Relaxed structures from a DFT study of H at the Σ11 (113)[1-10] symmetric tilt grain boundary in fcc Ag

They can include metastable forms and reference structures, such as a clean host or a free molecule. Learned potentials proposed many of the starting structures, and made any amorphous part.

A periodic cell (Ag109H), relaxed in r2SCAN with the first 15 atoms held:
110
Lattice="7.2568 4.8136 0 -7.2568 4.8136 0 0 0 27.5464" pbc="T T T"
Ag -2.177 2.419 0
Ag 0.725 2.419 0
Ag 3.628 2.42 0
Ag -0.726 7.233 0
Ag 2.177 7.233 0
Ag -5.08 5.034 1.37
Ag -2.177 5.034 1.37
Ag 0.726 5.034 1.37
Ag 3.628 5.034 1.37
Ag 6.531 5.034 1.37
Ag -5.08 5.034 26.176
Ag -2.177 5.034 26.176
Ag 0.726 5.034 26.176
Ag 3.628 5.034 26.176
Ag 6.531 5.034 26.176
Ag -3.63 2.834 2.528
Ag -0.724 2.834 2.528
Ag 2.177 2.832 2.526
Ag -2.177 7.643 2.526
Ag 0.726 7.646 2.526
Ag 0.725 0.648 3.823
Ag -3.629 5.46 3.824
Ag -0.726 5.46 3.824
Ag 2.177 5.461 3.823
Ag 5.08 5.46 3.818
Ag -2.177 3.262 5.026
Ag 0.728 3.26 5.029
Ag 3.628 3.261 5.022
Ag -0.726 8.075 5.022
Ag 2.174 8.074 5.028
Ag -0.725 1.076 6.291
Ag -5.074 5.885 6.293
Ag -2.177 5.883 6.295
Ag 0.72 5.885 6.293
Ag 3.627 5.89 6.291
Ag -3.634 3.694 7.516
Ag -0.721 3.695 7.516
Ag 2.187 3.694 7.51
Ag 5.079 3.684 7.501
Ag 0.715 8.507 7.51
Ag -2.177 1.516 8.739
Ag 0.734 1.496 8.768
Ag -3.624 6.331 8.79
Ag -0.73 6.331 8.79
Ag 2.168 6.31 8.768
Ag -5.091 4.107 9.976
Ag -2.177 4.129 9.967
Ag 0.736 4.107 9.976
Ag 3.636 4.107 10.017
Ag -0.733 8.921 10.017
H 5.079 5.413 10.672
Ag -0.732 1.912 11.296
Ag 2.169 1.923 11.271
Ag 0.733 6.736 11.271
Ag 3.634 6.726 11.296
Ag -2.177 6.774 11.305
Ag -6.547 4.531 12.426
Ag -3.624 4.539 12.406
Ag -0.73 4.539 12.406
Ag 2.192 4.531 12.426
Ag 0.716 2.335 13.78
Ag -2.177 2.398 13.79
Ag -3.637 7.148 13.766
Ag -0.718 7.148 13.766
Ag 2.186 7.148 13.78
Ag 5.079 4.565 14.941
Ag -6.545 4.539 15.146
Ag 2.19 4.539 15.146
Ag -3.638 4.554 15.157
Ag -0.718 4.554 15.157
Ag -0.739 1.922 16.28
Ag 2.168 1.933 16.296
Ag 0.733 6.747 16.296
Ag 3.641 6.736 16.28
Ag -2.177 6.781 16.259
Ag -5.083 4.117 17.589
Ag -2.178 4.127 17.585
Ag 0.728 4.117 17.589
Ag 3.647 4.128 17.552
Ag -0.745 8.941 17.552
Ag -2.177 1.513 18.784
Ag 0.718 1.501 18.779
Ag -3.626 6.328 18.77
Ag -0.729 6.328 18.77
Ag 2.184 6.315 18.779
Ag -3.63 3.696 20.047
Ag -0.725 3.696 20.047
Ag 2.182 3.692 20.038
Ag 5.079 3.699 20.035
Ag 0.72 8.505 20.038
Ag -0.726 1.075 21.264
Ag -5.081 5.888 21.254
Ag -2.177 5.891 21.254
Ag 0.726 5.888 21.254
Ag 3.628 5.889 21.264
Ag -2.177 3.262 22.526
Ag 0.728 3.262 22.524
Ag 3.63 3.261 22.52
Ag -0.727 8.074 22.52
Ag 2.174 8.075 22.524
Ag 0.726 0.646 23.725
Ag -3.629 5.46 23.724
Ag -0.726 5.46 23.724
Ag 2.176 5.459 23.725
Ag 5.079 5.459 23.727
Ag -3.629 2.832 25.021
Ag -0.725 2.832 25.021
Ag 2.178 2.832 25.02
Ag -2.177 7.646 25.021
Ag 0.724 7.645 25.02

A periodic cell (Ag110H), relaxed in r2SCAN with the first 15 atoms held:
111
Lattice="7.2568 4.8136 0 -7.2568 4.8136 0 0 0 27.5464" pbc="T T T"
Ag -2.177 2.419 0
Ag 0.725 2.419 0
Ag 3.628 2.42 0
Ag -0.726 7.233 0
Ag 2.177 7.233 0
Ag -5.08 5.034 1.37
Ag -2.177 5.034 1.37
Ag 0.726 5.034 1.37
Ag 3.628 5.034 1.37
Ag 6.531 5.034 1.37
Ag -5.08 5.034 26.176
Ag -2.177 5.034 26.176
Ag 0.726 5.034 26.176
Ag 3.628 5.034 26.176
Ag 6.531 5.034 26.176
Ag -3.628 2.835 2.518
Ag -0.725 2.835 2.519
Ag 2.177 2.836 2.521
Ag -2.178 7.649 2.519
Ag 0.725 7.649 2.518
Ag 0.726 0.654 3.813
Ag -3.629 5.467 3.813
Ag -0.726 5.467 3.815
Ag 2.177 5.467 3.811
Ag 5.08 5.467 3.815
Ag -2.177 3.272 5.008
Ag 0.725 3.272 5.013
Ag 3.629 3.272 5.012
Ag -0.726 8.085 5.008
Ag 2.177 8.082 5.009
Ag -0.725 1.091 6.274
Ag -5.08 5.904 6.27
Ag -2.178 5.905 6.274
Ag 0.726 5.902 6.273
Ag 3.628 5.902 6.273
Ag -3.628 3.713 7.48
Ag -0.728 3.713 7.486
Ag 2.177 3.713 7.486
Ag 5.082 3.713 7.486
Ag 0.725 8.527 7.48
Ag -2.183 1.529 8.745
Ag 0.724 1.532 8.747
Ag -3.627 6.346 8.747
Ag -0.72 6.343 8.745
Ag 2.177 6.338 8.745
Ag -5.08 4.135 9.938
Ag -2.182 4.153 9.947
Ag -0.721 8.966 9.947
Ag 0.723 4.148 9.954
Ag 3.63 4.148 9.954
Ag -0.747 1.962 11.235
Ag 2.177 1.978 11.197
Ag -2.156 6.775 11.235
Ag 0.731 6.782 11.247
Ag 3.623 6.782 11.247
Ag -6.554 4.557 12.409
Ag -3.606 4.557 12.409
Ag -0.721 4.57 12.4
Ag 2.177 4.594 12.404
Ag 5.075 4.57 12.4
H -5.081 6.003 12.977
Ag -2.18 2.361 13.775
Ag 0.702 2.377 13.792
Ag -3.605 7.19 13.792
Ag -0.723 7.175 13.775
Ag 2.177 7.17 13.792
Ag -0.721 4.556 15.144
Ag 5.074 4.556 15.144
Ag -6.548 4.537 15.18
Ag -3.612 4.537 15.18
Ag 2.177 4.553 15.155
Ag -0.727 1.94 16.304
Ag 2.177 1.94 16.331
Ag -2.176 6.753 16.303
Ag 0.725 6.75 16.311
Ag 3.628 6.75 16.311
Ag -5.08 4.127 17.607
Ag -2.17 4.127 17.611
Ag 0.723 4.127 17.6
Ag 3.631 4.127 17.6
Ag -0.732 8.941 17.611
Ag -2.178 1.514 18.799
Ag 0.722 1.512 18.806
Ag -3.625 6.325 18.806
Ag -0.725 6.328 18.799
Ag 2.177 6.322 18.8
Ag -3.629 3.696 20.065
Ag -0.724 3.697 20.067
Ag 2.177 3.696 20.06
Ag 5.078 3.697 20.067
Ag 0.727 8.51 20.065
Ag -0.727 1.076 21.275
Ag -5.08 5.891 21.276
Ag -2.176 5.889 21.275
Ag 0.726 5.891 21.273
Ag 3.627 5.891 21.273
Ag -2.177 3.262 22.538
Ag 0.727 3.261 22.536
Ag 3.627 3.261 22.536
Ag -0.726 8.075 22.538
Ag 2.177 8.076 22.538
Ag 0.725 0.646 23.734
Ag -3.628 5.46 23.734
Ag -0.725 5.46 23.735
Ag 2.177 5.461 23.733
Ag 5.078 5.46 23.735
Ag -3.628 2.832 25.028
Ag -0.725 2.832 25.026
Ag 2.177 2.831 25.028
Ag -2.178 7.646 25.027
Ag 0.725 7.645 25.028

A periodic cell (Ag110H), relaxed in r2SCAN with the first 15 atoms held:
111
Lattice="7.2568 4.8136 0 -7.2568 4.8136 0 0 0 27.5464" pbc="T T T"
Ag -2.177 2.419 0
Ag 0.725 2.419 0
Ag 3.628 2.42 0
Ag -0.726 7.233 0
Ag 2.177 7.233 0
Ag -5.08 5.034 1.37
Ag -2.177 5.034 1.37
Ag 0.726 5.034 1.37
Ag 3.628 5.034 1.37
Ag 6.531 5.034 1.37
Ag -5.08 5.034 26.176
Ag -2.177 5.034 26.176
Ag 0.726 5.034 26.176
Ag 3.628 5.034 26.176
Ag 6.531 5.034 26.176
Ag -3.629 2.835 2.519
Ag -0.726 2.836 2.518
Ag 2.177 2.836 2.518
Ag -2.176 7.649 2.519
Ag 0.726 7.65 2.521
Ag 0.726 0.655 3.811
Ag -3.629 5.468 3.815
Ag -0.725 5.468 3.813
Ag 2.176 5.468 3.813
Ag 5.079 5.468 3.815
Ag -2.177 3.273 5.008
Ag 0.725 3.27 5.009
Ag 3.628 3.273 5.008
Ag -0.727 8.087 5.012
Ag 2.178 8.087 5.012
Ag -0.725 1.09 6.273
Ag -5.081 5.904 6.273
Ag -2.176 5.907 6.273
Ag 0.725 5.905 6.269
Ag 3.627 5.907 6.273
Ag -3.626 3.715 7.486
Ag -0.726 3.715 7.479
Ag 2.177 3.715 7.479
Ag 5.077 3.715 7.486
Ag 0.725 8.528 7.486
Ag -2.171 1.531 8.745
Ag 0.725 1.527 8.745
Ag -3.635 6.345 8.745
Ag -0.728 6.348 8.747
Ag 2.178 6.348 8.747
Ag 0.725 4.138 9.938
Ag -2.173 4.155 9.947
Ag 3.623 4.155 9.947
Ag -5.078 4.15 9.954
Ag -0.728 8.964 9.954
Ag -0.721 1.971 11.247
Ag 2.171 1.971 11.247
Ag -2.198 6.778 11.235
Ag 0.725 6.794 11.197
Ag 3.649 6.778 11.235
Ag -6.532 4.596 12.404
Ag -3.633 4.572 12.4
Ag -0.748 4.56 12.409
Ag 2.199 4.56 12.409
Ag 5.084 4.572 12.4
H 0.726 6.006 12.976
Ag -2.174 2.363 13.775
Ag 0.726 2.358 13.792
Ag -3.632 7.177 13.775
Ag -0.75 7.192 13.791
Ag 2.201 7.192 13.791
Ag -3.633 4.558 15.144
Ag 5.085 4.558 15.144
Ag -0.742 4.539 15.18
Ag 2.194 4.539 15.18
Ag -6.531 4.555 15.155
Ag -0.726 1.939 16.311
Ag 2.177 1.939 16.311
Ag -2.178 6.755 16.304
Ag 0.726 6.756 16.331
Ag 3.63 6.755 16.304
Ag -5.077 4.129 17.6
Ag -2.184 4.129 17.611
Ag 0.726 4.128 17.607
Ag 3.635 4.129 17.611
Ag -0.728 8.943 17.6
Ag -2.176 1.516 18.8
Ag 0.726 1.511 18.8
Ag -3.629 6.329 18.8
Ag -0.729 6.327 18.806
Ag 2.181 6.327 18.806
Ag -3.63 3.699 20.067
Ag -0.725 3.698 20.066
Ag 2.176 3.698 20.066
Ag 5.082 3.699 20.067
Ag 0.726 8.511 20.06
Ag -0.725 1.079 21.273
Ag -5.08 5.892 21.273
Ag -2.178 5.891 21.276
Ag 0.726 5.892 21.276
Ag 3.63 5.891 21.276
Ag -2.177 3.263 22.538
Ag 0.726 3.264 22.539
Ag 3.628 3.263 22.538
Ag -0.724 8.076 22.537
Ag 2.176 8.076 22.537
Ag 0.726 0.648 23.733
Ag -3.629 5.461 23.735
Ag -0.726 5.46 23.734
Ag 2.177 5.46 23.734
Ag 5.081 5.461 23.735
Ag -3.629 2.832 25.027
Ag -0.726 2.832 25.028
Ag 2.177 2.832 25.028
Ag -2.176 7.646 25.027
Ag 0.726 7.645 25.028

A slab (Ag110H), relaxed in r2SCAN with the first 15 atoms held:
111
Lattice="7.2568 4.8136 0 -7.2568 4.8136 0 0 0 38.93" pbc="T T F"
Ag -5.083 5.06 18.712
Ag -2.18 5.059 18.712
Ag 0.723 5.059 18.712
Ag 3.626 5.059 18.712
Ag 6.528 5.059 18.712
Ag -2.18 2.446 20.096
Ag 0.723 2.446 20.096
Ag 3.626 2.447 20.096
Ag -0.729 7.26 20.096
Ag 2.174 7.26 20.096
Ag -5.083 5.065 21.46
Ag -2.18 5.065 21.46
Ag 0.723 5.065 21.46
Ag 3.626 5.065 21.46
Ag 6.528 5.065 21.46
H 2.174 2.59 5.397
Ag -2.175 2.417 6.536
Ag 0.726 2.426 6.468
Ag 3.623 2.426 6.468
Ag -0.733 7.23 6.536
Ag 2.175 7.238 6.544
Ag -6.538 4.609 7.628
Ag -3.626 4.609 7.628
Ag -0.735 4.612 7.618
Ag 2.175 4.623 7.637
Ag 5.084 4.612 7.618
Ag -0.702 1.97 8.876
Ag 2.175 1.955 8.931
Ag -2.206 6.784 8.876
Ag 0.716 6.77 8.912
Ag 3.633 6.77 8.911
Ag -5.082 4.165 10.129
Ag -2.18 4.171 10.135
Ag 0.722 4.165 10.117
Ag 3.627 4.165 10.117
Ag -0.727 8.984 10.135
Ag -2.174 1.553 11.345
Ag -0.734 6.367 11.345
Ag 0.717 1.551 11.369
Ag -3.625 6.365 11.369
Ag 2.175 6.364 11.363
Ag -3.632 3.74 12.604
Ag -0.723 3.741 12.596
Ag 2.174 3.744 12.595
Ag 5.072 3.741 12.596
Ag 0.724 8.554 12.604
Ag -0.734 1.117 13.823
Ag -5.082 5.931 13.822
Ag -2.174 5.93 13.823
Ag 0.72 5.931 13.818
Ag 3.628 5.931 13.818
Ag -2.178 3.298 15.074
Ag 0.725 3.297 15.079
Ag 3.623 3.297 15.079
Ag -0.73 8.111 15.073
Ag 2.174 8.109 15.082
Ag 0.723 0.677 16.274
Ag -3.631 5.49 16.274
Ag -0.728 5.491 16.278
Ag 2.174 5.491 16.272
Ag 5.076 5.491 16.277
Ag -3.63 2.858 17.569
Ag -0.728 2.858 17.567
Ag 2.174 2.858 17.572
Ag -2.18 7.672 17.567
Ag 0.721 7.671 17.569
Ag -3.632 2.868 22.612
Ag -0.729 2.868 22.614
Ag 2.174 2.869 22.611
Ag -2.179 7.682 22.614
Ag 0.723 7.682 22.612
Ag 0.723 0.686 23.898
Ag -3.632 5.5 23.898
Ag -0.729 5.5 23.898
Ag 2.174 5.499 23.898
Ag 5.077 5.5 23.898
Ag -2.181 3.308 25.105
Ag 0.723 3.308 25.104
Ag 3.625 3.308 25.104
Ag -0.727 8.122 25.105
Ag 2.174 8.122 25.105
Ag -0.728 1.128 26.354
Ag -5.083 5.942 26.354
Ag -2.181 5.941 26.353
Ag 0.723 5.941 26.353
Ag 3.626 5.941 26.353
Ag -3.632 3.75 27.577
Ag -0.728 3.75 27.576
Ag 2.174 3.749 27.576
Ag 5.077 3.75 27.576
Ag 0.723 8.563 27.577
Ag -2.18 1.555 28.819
Ag 0.723 1.555 28.819
Ag -3.631 6.369 28.819
Ag -0.728 6.369 28.819
Ag 2.174 6.369 28.819
Ag -5.083 4.157 30.032
Ag -2.18 4.158 30.031
Ag 0.722 4.158 30.03
Ag 3.626 4.157 30.03
Ag -0.729 8.971 30.031
Ag -0.728 1.999 31.333
Ag 2.174 1.998 31.331
Ag -2.18 6.813 31.332
Ag 0.723 6.813 31.332
Ag 3.626 6.813 31.332
Ag -6.535 4.618 32.406
Ag -3.63 4.618 32.406
Ag -0.729 4.619 32.406
Ag 2.174 4.619 32.404
Ag 5.077 4.619 32.406

A slab (Ag110H), relaxed in r2SCAN with the first 15 atoms held:
111
Lattice="7.2568 4.8136 0 -7.2568 4.8136 0 0 0 38.93" pbc="T T F"
Ag -5.083 5.06 18.712
Ag -2.18 5.059 18.712
Ag 0.723 5.059 18.712
Ag 3.626 5.059 18.712
Ag 6.528 5.059 18.712
Ag -2.18 2.446 20.096
Ag 0.723 2.446 20.096
Ag 3.626 2.447 20.096
Ag -0.729 7.26 20.096
Ag 2.174 7.26 20.096
Ag -5.083 5.065 21.46
Ag -2.18 5.065 21.46
Ag 0.723 5.065 21.46
Ag 3.626 5.065 21.46
Ag 6.528 5.065 21.46
Ag -2.178 2.42 6.533
Ag 0.723 2.42 6.532
Ag 3.626 2.419 6.533
Ag -0.727 7.234 6.532
Ag 2.174 7.234 6.533
Ag -6.533 4.614 7.611
Ag -3.631 4.613 7.612
Ag -0.728 4.614 7.611
Ag 2.175 4.613 7.612
Ag 5.078 4.613 7.612
Ag -0.728 1.959 8.908
Ag 2.175 1.959 8.907
Ag -2.179 6.773 8.907
Ag 0.724 6.773 8.908
Ag 3.626 6.773 8.907
Ag -5.082 4.17 10.128
Ag -2.179 4.17 10.128
Ag 0.724 4.17 10.127
Ag 3.626 4.17 10.128
Ag -0.728 8.983 10.127
Ag -2.18 1.553 11.358
Ag 0.724 1.553 11.357
Ag -3.631 6.367 11.357
Ag -0.728 6.367 11.357
Ag 2.175 6.367 11.358
Ag -3.631 3.742 12.602
Ag -0.727 3.742 12.602
Ag 2.175 3.742 12.602
Ag 5.077 3.742 12.602
Ag 0.723 8.556 12.602
Ag -0.728 1.117 13.818
Ag -5.082 5.931 13.818
Ag -2.18 5.931 13.818
Ag 0.723 5.931 13.818
Ag 3.626 5.93 13.819
Ag -2.179 3.297 15.079
Ag 0.724 3.297 15.082
Ag 3.626 3.297 15.079
Ag -0.729 8.11 15.082
Ag 2.174 8.11 15.079
Ag 0.724 0.677 16.274
Ag -3.631 5.491 16.275
Ag -0.729 5.491 16.274
Ag 2.174 5.491 16.274
Ag 5.078 5.491 16.274
Ag -3.631 2.857 17.568
Ag -0.729 2.858 17.57
Ag 2.175 2.858 17.57
Ag -2.18 7.672 17.57
Ag 0.724 7.671 17.57
Ag -3.631 2.869 22.615
Ag -0.729 2.868 22.607
Ag 2.174 2.868 22.612
Ag -2.18 7.682 22.612
Ag 0.723 7.681 22.607
Ag 0.721 0.688 23.902
Ag -3.631 5.499 23.896
Ag -0.727 5.502 23.902
Ag 2.176 5.501 23.898
Ag 5.075 5.501 23.899
Ag -2.177 3.31 25.103
Ag 0.718 3.309 25.098
Ag 3.626 3.309 25.099
Ag -0.723 8.123 25.098
Ag 2.171 8.123 25.103
Ag -0.734 1.128 26.357
Ag -5.082 5.94 26.35
Ag -2.18 5.94 26.35
Ag 0.728 5.942 26.357
Ag 3.626 5.944 26.357
Ag -3.631 3.747 27.569
Ag 2.169 3.748 27.563
Ag 5.083 3.748 27.562
Ag -0.723 3.751 27.587
Ag 0.717 8.565 27.587
Ag -2.179 1.552 28.827
Ag 0.724 1.558 28.809
Ag -3.631 6.365 28.815
Ag -0.729 6.372 28.809
Ag 2.174 6.366 28.827
Ag -5.09 4.156 30.024
Ag -2.173 4.156 30.024
Ag 3.626 4.155 30.004
Ag 0.75 4.17 30.06
Ag -0.756 8.984 30.06
Ag -0.722 1.999 31.322
Ag 2.169 1.997 31.312
Ag -2.175 6.81 31.313
Ag 0.717 6.812 31.322
Ag 3.626 6.824 31.304
Ag -6.539 4.617 32.399
Ag -3.631 4.624 32.391
Ag -0.723 4.617 32.399
Ag 2.179 4.627 32.468
Ag 5.072 4.627 32.468
H 3.626 4.799 33.544

A slab (Ag110H), relaxed in r2SCAN with the first 15 atoms held:
111
Lattice="7.2568 4.8136 0 -7.2568 4.8136 0 0 0 38.93" pbc="T T F"
Ag -5.083 5.06 18.712
Ag -2.18 5.059 18.712
Ag 0.723 5.059 18.712
Ag 3.626 5.059 18.712
Ag 6.528 5.059 18.712
Ag -2.18 2.446 20.096
Ag 0.723 2.446 20.096
Ag 3.626 2.447 20.096
Ag -0.729 7.26 20.096
Ag 2.174 7.26 20.096
Ag -5.083 5.065 21.46
Ag -2.18 5.065 21.46
Ag 0.723 5.065 21.46
Ag 3.626 5.065 21.46
Ag 6.528 5.065 21.46
Ag -2.18 2.42 6.532
Ag 0.722 2.421 6.533
Ag 3.626 2.421 6.533
Ag -0.729 7.234 6.532
Ag 2.174 7.233 6.532
Ag -6.534 4.613 7.611
Ag -3.631 4.613 7.611
Ag -0.729 4.614 7.61
Ag 2.174 4.613 7.611
Ag 5.077 4.614 7.61
Ag -0.729 1.959 8.907
Ag 2.174 1.96 8.906
Ag -2.18 6.773 8.907
Ag 0.723 6.773 8.906
Ag 3.625 6.773 8.906
Ag -5.083 4.17 10.128
Ag -2.18 4.17 10.127
Ag 0.723 4.17 10.127
Ag 3.625 4.17 10.127
Ag -0.729 8.983 10.127
Ag -2.181 1.553 11.357
Ag 0.723 1.554 11.357
Ag -3.632 6.367 11.357
Ag -0.728 6.367 11.357
Ag 2.174 6.367 11.357
Ag -3.632 3.743 12.602
Ag -0.729 3.742 12.602
Ag 2.174 3.742 12.601
Ag 5.077 3.742 12.602
Ag 0.723 8.556 12.602
Ag -0.729 1.117 13.818
Ag -5.083 5.93 13.819
Ag -2.18 5.931 13.818
Ag 0.723 5.931 13.818
Ag 3.625 5.931 13.818
Ag -2.181 3.297 15.082
Ag 0.722 3.297 15.079
Ag 3.626 3.297 15.079
Ag -0.728 8.11 15.081
Ag 2.174 8.111 15.079
Ag 0.722 0.677 16.274
Ag -3.631 5.491 16.274
Ag -0.728 5.491 16.274
Ag 2.174 5.491 16.274
Ag 5.076 5.491 16.273
Ag -3.632 2.858 17.57
Ag -0.728 2.858 17.57
Ag 2.174 2.858 17.568
Ag -2.181 7.671 17.569
Ag 0.723 7.672 17.57
Ag -3.631 2.868 22.612
Ag -0.728 2.868 22.607
Ag 2.174 2.869 22.615
Ag -2.18 7.681 22.607
Ag 0.723 7.682 22.612
Ag 0.725 0.688 23.899
Ag -3.633 5.501 23.899
Ag -0.73 5.501 23.902
Ag 2.174 5.499 23.896
Ag 5.079 5.502 23.903
Ag -2.174 3.309 25.098
Ag 0.72 3.31 25.104
Ag 3.629 3.31 25.104
Ag -0.734 8.122 25.098
Ag 2.174 8.123 25.1
Ag -0.723 1.128 26.358
Ag -5.082 5.944 26.358
Ag -2.185 5.941 26.358
Ag 0.723 5.94 26.351
Ag 3.625 5.94 26.351
Ag -3.625 3.748 27.563
Ag 2.174 3.747 27.57
Ag -0.734 3.751 27.587
Ag 5.083 3.751 27.587
Ag 0.717 8.562 27.563
Ag -2.18 1.558 28.81
Ag 0.723 1.552 28.827
Ag -3.631 6.366 28.827
Ag -0.728 6.371 28.81
Ag 2.174 6.365 28.816
Ag -5.082 4.154 30.004
Ag 0.716 4.156 30.024
Ag 3.632 4.155 30.024
Ag -2.207 4.17 30.061
Ag -0.701 8.984 30.061
Ag -0.735 1.999 31.323
Ag 2.174 2.01 31.306
Ag -2.173 6.812 31.323
Ag 0.718 6.81 31.314
Ag 3.63 6.81 31.314
Ag -0.733 4.616 32.4
Ag 2.174 4.624 32.392
Ag 5.082 4.616 32.4
Ag -6.529 4.627 32.469
Ag -3.636 4.627 32.469
H -5.082 4.803 33.544

A slab (Ag110H), relaxed in r2SCAN with the first 15 atoms held:
111
Lattice="7.2568 4.8136 0 -7.2568 4.8136 0 0 0 38.93" pbc="T T F"
Ag -5.083 5.06 18.712
Ag -2.18 5.059 18.712
Ag 0.723 5.059 18.712
Ag 3.626 5.059 18.712
Ag 6.528 5.059 18.712
Ag -2.18 2.446 20.096
Ag 0.723 2.446 20.096
Ag 3.626 2.447 20.096
Ag -0.729 7.26 20.096
Ag 2.174 7.26 20.096
Ag -5.083 5.065 21.46
Ag -2.18 5.065 21.46
Ag 0.723 5.065 21.46
Ag 3.626 5.065 21.46
Ag 6.528 5.065 21.46
H 2.175 3.412 5.868
Ag -2.183 2.434 6.54
Ag 0.702 2.443 6.516
Ag 3.647 2.443 6.516
Ag -0.725 7.248 6.54
Ag 2.174 7.301 6.524
Ag 2.174 4.657 7.514
Ag -6.535 4.639 7.625
Ag -3.629 4.639 7.625
Ag -0.759 4.638 7.626
Ag 5.108 4.638 7.626
Ag -0.72 1.978 8.901
Ag 2.174 1.952 8.944
Ag -2.188 6.792 8.901
Ag 0.735 6.769 8.902
Ag 3.614 6.769 8.902
Ag -5.082 4.163 10.139
Ag -2.183 4.166 10.138
Ag 0.734 4.176 10.092
Ag 3.615 4.176 10.092
Ag -0.725 8.98 10.138
Ag -2.18 1.55 11.35
Ag 0.715 1.556 11.369
Ag -3.623 6.37 11.369
Ag -0.728 6.363 11.35
Ag 2.174 6.364 11.366
Ag -3.629 3.742 12.606
Ag -0.719 3.743 12.594
Ag 2.174 3.746 12.589
Ag 5.068 3.743 12.594
Ag 0.721 8.555 12.606
Ag -0.733 1.117 13.823
Ag -5.082 5.931 13.818
Ag -2.175 5.93 13.823
Ag 0.721 5.931 13.818
Ag 3.627 5.931 13.818
Ag -2.177 3.297 15.074
Ag 0.726 3.297 15.077
Ag 3.622 3.298 15.077
Ag -0.731 8.11 15.074
Ag 2.174 8.11 15.084
Ag 0.723 0.678 16.273
Ag -3.631 5.492 16.273
Ag -0.727 5.49 16.276
Ag 2.174 5.491 16.272
Ag 5.076 5.49 16.276
Ag -3.629 2.858 17.57
Ag -0.728 2.858 17.568
Ag 2.174 2.857 17.571
Ag -2.18 7.671 17.567
Ag 0.721 7.672 17.57
Ag -3.632 2.868 22.613
Ag -0.729 2.868 22.614
Ag 2.174 2.868 22.611
Ag -2.179 7.681 22.614
Ag 0.723 7.682 22.613
Ag 0.724 0.686 23.898
Ag -3.632 5.5 23.898
Ag -0.729 5.499 23.898
Ag 2.174 5.5 23.899
Ag 5.077 5.499 23.898
Ag -2.181 3.308 25.105
Ag 0.724 3.308 25.104
Ag 3.625 3.308 25.104
Ag -0.727 8.122 25.105
Ag 2.174 8.122 25.105
Ag -0.728 1.128 26.354
Ag -5.082 5.941 26.354
Ag -2.18 5.941 26.354
Ag 0.723 5.941 26.354
Ag 3.626 5.941 26.354
Ag -3.632 3.749 27.578
Ag -0.728 3.75 27.576
Ag 2.174 3.749 27.577
Ag 5.077 3.75 27.576
Ag 0.724 8.563 27.578
Ag -2.18 1.555 28.819
Ag 0.723 1.555 28.819
Ag -3.631 6.368 28.819
Ag -0.728 6.369 28.819
Ag 2.174 6.369 28.819
Ag -5.082 4.157 30.033
Ag -2.18 4.158 30.031
Ag 0.722 4.157 30.03
Ag 3.627 4.157 30.03
Ag -0.728 8.971 30.031
Ag -0.728 1.999 31.333
Ag 2.175 1.998 31.331
Ag -2.18 6.813 31.333
Ag 0.723 6.813 31.333
Ag 3.626 6.813 31.333
Ag -6.534 4.618 32.407
Ag -3.63 4.618 32.407
Ag -0.728 4.619 32.406
Ag 2.175 4.619 32.404
Ag 5.077 4.619 32.406
